With r2SCAN meta-GGA, we obtain for MgRh₂Sn (space group P4/mmm, #123) an interband ε2 (3 eV) of 11 and an interband ε2 (5 eV) of 6.9. Calculations on Cr₂RhC (space group R3m, #160) with r2SCAN meta-GGA yield an interband ε2 (0.5 eV) of 120, an interband ε2 (0.75 eV) of 79, an interband ε2 (1 eV) of 62, an interband ε2 (1.25 eV) of 53, an interband ε2 (1.5 eV) of 50 and an interband ε2 (2 eV) of 33. With r2SCAN meta-GGA, we obtain for YRuIn₃ (space group Pm3̄m, #221) an interband ε2 (3 eV) of 15 and an interband ε2 (5 eV) of 8.7. With r2SCAN meta-GGA, we obtain for BaMg₃Pd (space group Pm3̄m, #221) an interband ε2 (0.5 eV) of 23, an interband ε2 (0.75 eV) of 18, an interband ε2 (1 eV) of 9.8, an interband ε2 (1.25 eV) of 11, an interband ε2 (1.5 eV) of 10 and an interband ε2 (2 eV) of 13. With r2SCAN meta-GGA, we obtain for Ta2BP (space group P63/mmc) an interband ε2 (3 eV) of 14 and an interband ε2 (5 eV) of 14. With r²SCAN+rVV10, we obtain for SrZr4Se8 (space group R-3m) an interband ε2 (0.5 eV) of 2.8, an interband ε2 (0.75 eV) of 0.46, an interband ε2 (1 eV) of 0.13, an interband ε2 (1.25 eV) of 0.06, an interband ε2 (1.5 eV) of 0.10 and an interband ε2 (2 eV) of 5.6. Calculations on Ti₃Ni₃Pd (space group P6₃/m, #176) with r2SCAN meta-GGA yield an interband ε2 (3 eV) of 21 and an interband ε2 (5 eV) of 9.9. Calculations on La₃RhSe₂ (space group I4/mmm, #139) with r²SCAN+rVV10 yield an interband ε2 (0.5 eV) of 22, an interband ε2 (0.75 eV) of 13, an interband ε2 (1 eV) of 7.6, an interband ε2 (1.25 eV) of 2.9, an interband ε2 (1.5 eV) of 5.4 and an interband ε2 (2 eV) of 4.4. With r2SCAN meta-GGA, we obtain for La₄Pt₂O (space group I4/mmm, #139) an interband ε2 (3 eV) of 8.3 and an interband ε2 (5 eV) of 6.7. With r2SCAN meta-GGA, we obtain for Sc₂VB₆ (space group P6/mmm, #191) an interband ε2 (0.5 eV) of 15, an interband ε2 (0.75 eV) of 12, an interband ε2 (1 eV) of 20, an interband ε2 (1.25 eV) of 22, an interband ε2 (1.5 eV) of 22 and an interband ε2 (2 eV) of 18. Calculations on Ti₃Nb₃Pt₂ (space group R32, #155) with r2SCAN meta-GGA yield an interband ε2 (0.5 eV) of 84, an interband ε2 (0.75 eV) of 57, an interband ε2 (1 eV) of 57, an interband ε2 (1.25 eV) of 59, an interband ε2 (1.5 eV) of 50 and an interband ε2 (2 eV) of 38. With r2SCAN meta-GGA, we obtain for Ni5Cu6Zn (space group Cmmm) an interband ε2 (3 eV) of 10 and an interband ε2 (5 eV) of 7.2. Calculations on Er₂RuIn (space group P4/mmm, #123) with r2SCAN meta-GGA yield an interband ε2 (0.5 eV) of 25, an interband ε2 (0.75 eV) of 18, an interband ε2 (1 eV) of 18, an interband ε2 (1.25 eV) of 24, an interband ε2 (1.5 eV) of 26 and an interband ε2 (2 eV) of 17. With r2SCAN meta-GGA, we obtain for Y4Ag3 (space group I4/mmm) an interband ε2 (0.5 eV) of 37, an interband ε2 (0.75 eV) of 24, an interband ε2 (1 eV) of 22, an interband ε2 (1.25 eV) of 22, an interband ε2 (1.5 eV) of 20 and an interband ε2 (2 eV) of 14. With r2SCAN meta-GGA, we obtain for Rh₂SnAs (space group P2₁/m, #11) an interband ε2 (0.5 eV) of 16, an interband ε2 (0.75 eV) of 27, an interband ε2 (1 eV) of 25, an interband ε2 (1.25 eV) of 27, an interband ε2 (1.5 eV) of 25 and an interband ε2 (2 eV) of 22. Calculations on Sc5Au2Si2 (space group Cmce) with r2SCAN meta-GGA yield an interband ε2 (0.5 eV) of 65, an interband ε2 (0.75 eV) of 50, an interband ε2 (1 eV) of 35, an interband ε2 (1.25 eV) of 22, an interband ε2 (1.5 eV) of 17 and an interband ε2 (2 eV) of 15. Calculations on Li2ScSbO (space group P4/mmm) with r2SCAN meta-GGA yield an interband ε2 (0.5 eV) of 11, an interband ε2 (0.75 eV) of 8.0, an interband ε2 (1 eV) of 7.1, an interband ε2 (1.25 eV) of 6.6, an interband ε2 (1.5 eV) of 6.6 and an interband ε2 (2 eV) of 7.5. Calculations on Zr₃Al₄C₆ (space group R3̄m, #166) with r2SCAN meta-GGA yield an interband ε2 (3 eV) of 7.0 and an interband ε2 (5 eV) of 7.0. Calculations on BiPtInO₆ (space group P4₂nm, #102) with r2SCAN meta-GGA yield an interband ε2 (0.5 eV) of 0.33, an interband ε2 (0.75 eV) of 0.49, an interband ε2 (1 eV) of 0.68, an interband ε2 (1.25 eV) of 1.2, an interband ε2 (1.5 eV) of 1.8 and an interband ε2 (2 eV) of 3.7. With r2SCAN meta-GGA, we obtain for Y₆As₂P₃Se (space group C2/m, #12) an interband ε2 (3 eV) of 8.8 and an interband ε2 (5 eV) of 8.8. Calculations on Ca2Pd5Cu2Ag (space group P4/mbm) with r2SCAN meta-GGA yield an interband ε2 (0.5 eV) of 28, an interband ε2 (0.75 eV) of 20, an interband ε2 (1 eV) of 30, an interband ε2 (1.25 eV) of 33, an interband ε2 (1.5 eV) of 24 and an interband ε2 (2 eV) of 21. Calculations on La3Rh2PdIn3 (space group P-62m) with r2SCAN meta-GGA yield an interband ε2 (0.5 eV) of 90, an interband ε2 (0.75 eV) of 44, an interband ε2 (1 eV) of 27, an interband ε2 (1.25 eV) of 19, an interband ε2 (1.5 eV) of 24 and an interband ε2 (2 eV) of 19. With r2SCAN meta-GGA, we obtain for ScNiRhAl (space group F4̄3m, #216) an interband ε2 (0.5 eV) of 30, an interband ε2 (0.75 eV) of 13, an interband ε2 (1 eV) of 23, an interband ε2 (1.25 eV) of 17, an interband ε2 (1.5 eV) of 18 and an interband ε2 (2 eV) of 8.0. With r2SCAN meta-GGA, we obtain for Au8Ga2Sn (space group C2/m) an interband ε2 (3 eV) of 7.5 and an interband ε2 (5 eV) of 5.0. Calculations on zirconium (space group P6₃/mmc, #194) with r2SCAN meta-GGA yield an interband ε2 (0.5 eV) of 108, an interband ε2 (0.75 eV) of 68, an interband ε2 (1 eV) of 36, an interband ε2 (1.25 eV) of 28, an interband ε2 (1.5 eV) of 25 and an interband ε2 (2 eV) of 18. Calculations on TiPd₂Pt₅ (space group Pbam, #55) with r2SCAN meta-GGA yield an interband ε2 (0.5 eV) of 109, an interband ε2 (0.75 eV) of 85, an interband ε2 (1 eV) of 66, an interband ε2 (1.25 eV) of 64, an interband ε2 (1.5 eV) of 60 and an interband ε2 (2 eV) of 35. With r2SCAN meta-GGA, we obtain for MoSb₂Se (space group P2₁/c, #14) an interband ε2 (3 eV) of 20 and an interband ε2 (5 eV) of 11. With r2SCAN meta-GGA, we obtain for Zr₉Ni₂P₄ (space group P4/mbm, #127) an interband ε2 (3 eV) of 13 and an interband ε2 (5 eV) of 10. Calculations on Zr₂In₉ (space group P3̄m1, #164) with r2SCAN meta-GGA yield an interband ε2 (3 eV) of 17 and an interband ε2 (5 eV) of 7.8. Calculations on Ca3AuAl3Si2 (space group P-62m) with r2SCAN meta-GGA yield an interband ε2 (3 eV) of 18 and an interband ε2 (5 eV) of 6.3. With r2SCAN meta-GGA, we obtain for ScPd₃ (space group P6₃/mmc, #194) an interband ε2 (0.5 eV) of 38, an interband ε2 (0.75 eV) of 28, an interband ε2 (1 eV) of 30, an interband ε2 (1.25 eV) of 21, an interband ε2 (1.5 eV) of 16 and an interband ε2 (2 eV) of 22. Calculations on V4W3Rh (space group Pmmm) with r2SCAN meta-GGA yield an interband ε2 (3 eV) of 23 and an interband ε2 (5 eV) of 16.